Calculated properties

compound & symmetry & system & theory & remark & v$_F$ (Fermi-surface average) [×10⁵ m/s] \\
\hline
Lu3BC3 & Cmcm & r2SCAN structure, axes a < b < c & DFT-HSE06 & - & 4.73 \\
B2 HfOs & - & cell and coordinates from the r²SCAN meta-GGA & r²SCAN with spin–orbit coupling & - & 8.53 \\
ScAg$_2$ & I4/mmm & cell and coordinates from the r²SCAN meta-GGA & DFT-HSE06 & - & 7.83 \\
Li$_2$ZnSi & P6$_3$/mmc & cell and coordinates from the r²SCAN meta-GGA & DFT-r2SCAN & - & 7.77 \\
LaCuPb & P6$_3$/mmc & cell and coordinates from the r²SCAN meta-GGA & r²SCAN with spin–orbit coupling & - & 4.70 \\
ε-ZrH2 & I4/mmm & r2SCAN structure & LAK & - & 5.61 \\
tetragonal LaC2 & I4/mmm & r2SCAN structure & r²SCAN with spin–orbit coupling & - & 8.51 \\
SrNiSi$_3$ & I4mm & cell and coordinates from the r²SCAN meta-GGA & DFT-PBEsol & - & 7.05 \\
Y$_5$Ni$_2$Bi & I4/mcm & cell and coordinates from the r²SCAN meta-GGA & DFT-PBEsol & - & 2.07 \\
Pt3Al & I4/mcm & r2SCAN structure & DFT-PBEsol & the lattice has imaginary phonons at 295 K in one or more functionals & 4.66 \\
Hf$_3$AlN & Cmcm & r²SCAN geometry, a < c < b setting & LAK & - & 5.09 \\
SrPd5 & P6/mmm & r2SCAN structure & DFT-r2SCAN & - & 4.55 \\
Zr$_3$Pd$_4$ & R$\bar{3}$ & cell and coordinates from the r²SCAN meta-GGA & DFT-HSE06 & - & 3.74 \\
Hf5CuSb3 & P63/mcm & r2SCAN structure & LAK & - & 4.63 \\
LaRu$_2$Al$_2$B & P4/mmm & cell and coordinates from the r²SCAN meta-GGA & DFT-r2SCAN & - & 4.60 \\
beta-WB & Cmcm & r2SCAN structure, axes c < a < b & LAK & - & 8.33 \\
BaZnSi & P6$_3$/mmc & cell and coordinates from the r²SCAN meta-GGA & DFT-HSE06 & - & 5.33 \\
Y$_3$NiAl$_3$Ge$_2$ & P$\bar{6}$2m & cell and coordinates from the r²SCAN meta-GGA & r²SCAN with spin–orbit coupling & - & 4.52 \\
LuPt$_2$B & P6$_2$22 & cell and coordinates from the r²SCAN meta-GGA & LAK & - & 3.43 \\
Lu$_2$Ir$_3$Si$_5$ & Ibam & crystal structure from r2SCAN, cell edges c, a, b in order of increasing length & r²SCAN with spin–orbit coupling & - & 3.16 \\
titanium diantimonide (TiSb$_2$) & I4/mcm & cell and coordinates from the r²SCAN meta-GGA & DFT-PBEsol & - & 3.45 \\
MoCoB & Pnma & relaxed using the r2SCAN functional, b the shortest axis and c the longest & DFT-PBEsol & - & 2.51 \\
CaAuGa & Pnma & relaxed using the r2SCAN functional, b the shortest axis and c the longest & DFT-PBEsol & - & 5.87 \\
CaCoSi & P4/nmm & r2SCAN structure & LAK & without dispersion, so weakly bound layers or chains may lie too far apart & 5.00 \\
NaCl-type lutetium bismuthide & - & cell and coordinates from the r²SCAN meta-GGA & DFT-r2SCAN & without dispersion, so weakly bound layers or chains may lie too far apart & 7.27 \\
D019 MoIr$_3$ & - & cell and coordinates from the r²SCAN meta-GGA & DFT-PBEsol & - & 5.56 \\
ZrIrSn & P$\bar{6}$2m & cell and coordinates from the r²SCAN meta-GGA & r²SCAN with spin–orbit coupling & - & 6.28 \\
RhGe4 & P3121 & r2SCAN structure & DFT-r2SCAN & - & 3.66 \\
MoSi2-type Zr$_2$Cu & - & cell and coordinates from the r²SCAN meta-GGA & LAK & the lattice has imaginary phonons at 295 K in one or more functionals & 4.78 \\
Rb2Au3 & Immm & r2SCAN structure, axes a < b < c & r²SCAN with spin–orbit coupling & - & 9.72 \\
Li$_3$Ga$_2$ & R$\bar{3}$m & cell and coordinates from the r²SCAN meta-GGA & DFT-PBEsol & - & 9.87 \\
MoPt$_2$Si$_3$ & Pmc2$_1$ & r²SCAN geometry, a < c < b setting & LAK & - & 6.75 \\